Simulation summary

When triclinic C$_6$H$_8$N$_3$O$_5$Re in P-1 (at 4 GPa) is calculated with DD-r2SCANH, the calculated band gap is 5.3 eV.

We ran EAM (force field) on Co6Cu in C2/m and found that its bulk modulus is 170 GPa.